Calculated properties

According to harmonic transition-state theory on rev-vdW-DF2, the reaction CHC(CF3)O* → CC(CF3)O* + H* on Ru(0001) (remark: this method missed its lab check on barriers) has a lg(k<sub>fwd</sub>/s⁻¹) at 200 °C of 9.3, a lg(k<sub>fwd</sub>/s⁻¹) at 300 °C of 10.0, a lg(k<sub>fwd</sub>/s⁻¹) at 400 °C of 10.5 and a log10 of the reverse rate coefficient in s⁻¹ per surface site at 300 °C, for unit coverages of the reacting species of 7.8.